First-principles data

formula & system & functional & remark & C_Q(¹⁷O) [MHz] \\
\hline
a-InGaZnO$_{4}$ at a low density of 5.24 g/cm³ & O atom (bonded to 3 In and 1 Zn; 2.53 Å from the defect) at an O vacancy holding one H (charge +1; as H on metal; the missing O was bonded to 2 In and 2 Zn; nearest metals In at 2.0 Å, Zn at 2.2 Å, In at 2.2 Å, Zn at 2.3 Å and Ga at 3.4 Å) & LAK on r2SCAN geometries & such values missed their lab check; a learned potential made the glass & 2.05 \\